Computed values

thermal ALD of IrAl on Al/Ir-terminated IrAl(110) from Ir(EtCp)(cod), then AlH3(N(CH3)3), doses: 10 Pa for 2 s then 100 Pa for 10 s, with 5 s purges, cod: 1,5-cyclooctadiene / a mean-field microkinetic model on RPBE//rev-vdW-DF2 (worse than guessing on published processes) (remark: this model missed its lab check; the model has no sink for the precursor's carbon, so any that stays limits growth; the cycles deposit an excess of the co-reactant's metal, with solid AlN favoured; the co-reactant alone keeps depositing its own metal) / net Al growth per cycle at 400 °C: 6.4e+06 atoms/nm² / net Ir growth per cycle at 400 °C: 0.00 atoms/nm²
the gas-phase dissociative ionization e⁻ + CF2=CFCH=CH2 → CH2CCFCF2⁺ + H + 2 e⁻, parent molecule: 1,1,2-trifluoro-1,3-butadiene / CCSD(T)//ωB97X-D3(BJ) / thermochemical onset at 0 K: 12.12 eV
an extra Al atom in amorphous CaMgSi2O6, mean over cells' lowest sites / DFT-r2SCAN (remark: not checked against measurements; a learned potential made the glass) / ε(3+/+) − E_v: 2.99 eV
WO(OH)2(H2O)3²⁺ (aq), distorted octahedral singlet complex / B3LYP-D4/C-PCM with no outer waters / O–H bond length for the most positively charged H: 0.976 angstrom / vibrational ZPE: 276.8 kJ mol⁻¹ / coordination number of W: 6
bare (100) face of TiN, reaction [C6H6N]* + TiCl4 → Cl* + [C6H6N]TiCl3 at a full inhibitor layer of aniline (bound by aniline → C6H6N* + ½ H2; 4.5 per nm²), 1.78 nm² surface unit cell, gas-phase pressure of 10 Pa / transition-state theory on rev-vdW-DF2//r2SCAN+rVV10 (remark: not checked against measurements; from a constrained structure, not a true saddle; its electronic state is in doubt; the true top may be higher; with estimated vibrations) / Arrhenius E_a of the reaction from the adsorbed state at 250 °C: 2.70 eV / log k (base 10, k in s⁻¹) for the surface reaction from the adsorbed state at 250 °C: -15.0
surface reaction SiI2N(CH3)2(ad) → N(CH3)2(ad) + SiI2(ad) on Si-terminated TiSi2(021) (C49 phase, axis order a < c < b) / harmonic transition-state theory on optB88-vdW//rev-vdW-DF2 (remark: the same calculation in rev-vdW-DF2 missed its lab check on barriers; the saddle has no imaginary mode on a rigid slab; further bonds break past the saddle) / 200 °C forward rate constant, log10(k/s⁻¹): 9.8 / 300 °C forward rate constant, log10(k/s⁻¹): 10.4 / 400 °C forward rate constant, log10(k/s⁻¹): 10.8
CH adsorbed on Co(0001) / r2SCAN+rVV10//rev-vdW-DF2 (remark: the same calculation in rev-vdW-DF2 missed its lab check) / formation energy (reference species: CH4(g), H2(g)): 1.47 eV
tetragonal (P42/nmc) HfO2 with Zr on 50% of the cation sites, with the dopants filling adjacent cation planes in turn, normal to the polar phase's b axis, stress-free, Hf16Zr16O64 cell / DFT-r2SCAN (remark: not checked against measurements) / mean electronic dielectric constant: 4.91
aqueous Si–N bond cleavage in Si(NHSiH3)2(OH)-NHSiH3 (Si3N4 cluster model) by H2O with the assistance of NH3, 3 extra explicit H2O, [etchant] = 1 M, associative alternative to the lowest pathway found / ωB97M-V/C-PCM//B3LYP-D4 (remark: this method missed its lab check; ωB97M-V's Si-N barriers are far below those from measured etch rates) / Gibbs free energy barrier at 25 °C (largest rise from the reactants or any preceding minimum): 77.6 kJ mol⁻¹
(100) silicon with a 2×1 dimer reconstruction and every dimer atom singly H-terminated, etch step (*O)2(*SiH)SiH + HCl(g) → (*O)(*SiH)SiHCl + *OH (HCl breaking the Si-O back bond; O inserted in two of its back bonds), A_cell = 1.18 nm² / r2SCAN+rVV10 (remark: its k-points omit Γ, so the gap may be too wide) / calculated pre-reaction bandgap of the thin slab with surface states: 1.78 eV / calculated band gap of the thin slab with adsorbed products, including surface states: 1.85 eV
hexagonal molybdenum phosphide (MoP) (P-6m2, no. 187), unsupported 1.75-nm-thick nanosheet with (0001) faces, made, 11 atomic layers thick, Mo-terminated top and bottom, top side covered with 5.5 ordered N adatoms per nm², current in the [11-20] direction at 300 K / PBEsol on rescaled r2SCAN geometries (remark: not checked against measurements) / ballistic Landauer conductance per unit width at μ − E_F = -0.2 eV: 10.5 G₀/nm / ballistic Landauer conductance per unit width at μ − E_F = -0.1 eV: 10.7 G₀/nm / ballistic Landauer conductance per unit width at μ − E_F = +0.1 eV: 10.4 G₀/nm / ballistic Landauer conductance per unit width at μ − E_F = +0.2 eV: 9.93 G₀/nm
gas-phase reaction GaEt2 → GaEt + Et / a collision-limit estimate on PBE0-D3(BJ) (remark: not checked against measurements) / log₁₀ of the upper-bound high-pressure-limit rate coefficient in s⁻¹ at 200 °C: 5.4 / log₁₀ of the upper-bound high-pressure-limit rate coefficient in s⁻¹ at 300 °C: 7.9 / log₁₀ of the upper-bound high-pressure-limit rate coefficient in s⁻¹ at 400 °C: 9.6
methylated amorphous SiO2 with 2.8 × 10¹⁴ Si-CH3/cm² and 1.4 × 10¹⁴ OH/cm² (SiOCH model), reaction [C4H11NSi]H* + RuO4 → [C4H11NSi]ORuO2(OH)* at a full inhibitor layer of bis(dimethylamino)dimethylsilane (bound by SiMe2(NMe2)2 + H* → SiC4H12N* + C2H7N; 0.7 per nm²), 1.45 nm² surface unit cell, gas-phase pressure of 10 Pa / transition-state theory on r2SCAN+rVV10 (remark: not checked against measurements; one patch of a glass that a learned potential made; the slab may have a lower form; with estimated vibrations) / Arrhenius E_a of the reaction from the adsorbed state at 250 °C: 0.25 eV / log10 of the attempt frequency for reaction from the adsorbed state in s⁻¹ at 250 °C: 12.5 / log k (base 10, k in s⁻¹) for the surface reaction from the adsorbed state at 250 °C: 10.1 / log10(k_−1/s⁻¹) for the reverse step at 250 °C: 2.8 / base-10 logarithm of the per-site forward rate in s⁻¹ at 250 °C, assuming no reverse reaction: 3.2
the first transition state in the aqueous cleavage of the Si-O bond of Si(OSiH3)F2-OSiH3 (a cluster model of SiO2) by HF, 4 further explicit waters, etchant at 1 mol/L, associative path; at this point: Si-F forms / ωB97M-V/SMD//B3LYP-D4 / Wiberg bond index of the Si–O bond to the leaving group: 0.75 / IAO net charge q(Si) of the central atom: 2.02 e / net atomic charge of the leaving O from IAO population analysis: -1.01 e / Wiberg index of the developing Si···F bond: 0.17
layer of F adatoms on the (211) surface of Rh, slab cell with a surface area of 1.07 nm² / RPBE//rev-vdW-DF2 / integral formation energy per adsorbate at 0.9 nm⁻², referred to gaseous F2: -2.87 eV / integral formation energy per adsorbate at 3.7 nm⁻², referred to gaseous F2: -2.72 eV / integral formation energy per adsorbate at 5.6 nm⁻², referred to gaseous F2: -2.53 eV / integral formation energy per adsorbate at 7.5 nm⁻², referred to gaseous F2: -2.42 eV / integral formation energy per adsorbate at 9.4 nm⁻², referred to gaseous F2: -2.31 eV / integral formation energy per adsorbate at 13.1 nm⁻², referred to gaseous F2: -2.06 eV
amorphous In-Zn oxide (In:Zn = 1:1), Zn atom (neighbours O at 1.93, 1.97 and 2.01 Å; nearest metal Zn at 2.78 Å; 1.67 Å from the defect) with the most spin in its sphere at an O vacancy (charge +1; the missing O was bonded to 1 In and 2 Zn; nearest metals Zn at 1.7 Å, Zn at 1.9 Å, In at 2.1 Å, Zn at 3.4 Å and Zn at 3.5 Å) / HSE06 on r2SCAN geometries (remark: not checked against measurements; a learned potential made the glass; the isotropic part lacks core polarization; this form is never the stable one in HSE06) / Fermi contact term a_iso for ⁶⁷Zn: 233 MHz / principal ⁶⁷Zn hyperfine coupling constant of smallest magnitude: 223 MHz / intermediate-magnitude ⁶⁷Zn A-tensor principal component: 225 MHz / largest-magnitude principal component of the zinc-67 hyperfine interaction: 253 MHz
cubic molybdenum (Mo) (Im-3m, no. 229), Ti diffusing by the vacancy mechanism, substituting for Mo, as a complex with a vacant Mo site / PBEsol on r2SCAN geometries (remark: not checked against measurements) / migration energy for three-dimensional diffusion: 1.33 eV / maximum saddle-point energy of the dopant-moving jumps, with the lowest dopant–vacancy pair as zero: 1.17 eV / vacancy–solute binding energy, positive for attraction: -0.06 eV
hexagonal ruthenium (Ru) (P6_3/mmc, no. 194), unsupported 0.64-nm-thick nanosheet with (0001) faces, made, 3 atomic planes, ordered array of 7.9 H adatoms per nm² on the upper surface / DFT-r2SCAN / relaxed interlayer distance between layers 1 and 2 from the top: 2.083 angstrom / relaxed interlayer distance between layers 2 and 3 from the top: 2.054 angstrom
orthorhombic PdSn4 (Ccce, no. 68), r2SCAN-relaxed structure, c < a < b / DFT-r2SCAN / ballistic conductance per unit area across the (001) plane: 0.388 ×10¹⁵ S/m² / ballistic conductance per unit area across the (100) plane: 0.394 ×10¹⁵ S/m² / ballistic conductance per unit area across the (010) plane: 0.348 ×10¹⁵ S/m² / ballistic conductance per unit area across the (110) plane: 0.397 ×10¹⁵ S/m² / ballistic conductance per unit area across the (101) plane: 0.388 ×10¹⁵ S/m² / ballistic conductance per unit area across the (011) plane: 0.397 ×10¹⁵ S/m²
(2×1)-reconstructed Si0.5Ge0.5(100) surface with every dimer atom capped by a single H, after adsorbing 3.3 × 10¹⁴ O atoms/cm², reaction O(g) → O(surface), 1.23 nm² slab cell / RPBE//r2SCAN+rVV10 (remark: r2SCAN+rVV10 missed its lab check on metals; a rebuilt layer, which a real surface needn't reach; one random arrangement of the alloy) / ΔE_r averaged over coverage from 0 to this value: -6.06 eV
gaseous Cr(iPr-fmd)3, iPr-fmd: N,N'-diisopropylformamidinato / PBE0-D3(BJ) / molecular dipole moment: 0.72 D / E_HOMO: -5.35 eV / calculated energy difference between the LUMO and the HOMO: 5.12 eV / zero-point vibrational correction: 1710.3 kJ mol⁻¹ / absolute entropy at 298 K (standard state): 886 J/(mol K) / wavenumber of the strongest IR-active mode in the harmonic approximation: 1652 cm⁻¹
the reaction W((CH3)3CN)* → W* + (CH3)3CN* on W(110) / harmonic transition-state theory on r2SCAN+rVV10//rev-vdW-DF2 (remark: the same calculation in rev-vdW-DF2 missed its lab check on barriers; the saddle has no imaginary mode on a rigid slab; the path may not begin at the reactant's pose) / log10 of the reverse rate coefficient in s⁻¹ per surface site at 300 °C, for unit coverages of the reacting species: 3.3
rutile SnO2 (P42/mnm), Ba on Sn's site / DFT-HSE06 / PL FWHM (300 K, hole capture, initial charge -2): 0.49 eV
PF3⁻ + Ir(PF3)2 fragmentation channel of gas-phase Ir(PF3)3⁻ / ωB97M-V//ωB97X-D3(BJ) (remark: not checked against measurements) / 0 K dissociation energy: 5.49 eV